Computed values

With LDA, we obtain for Pb3S2Se (space group P-3m1) (-1.6% biaxial strain in the (0001) plane) a strain normal to the (0001) plane of 1.824 %.

With SevenNet-l3i5 (machine-learned potential), we obtain for ordered NaIn0.5Ga0.5 (space group F-43m) a volume of 23.8 Å³ per atom.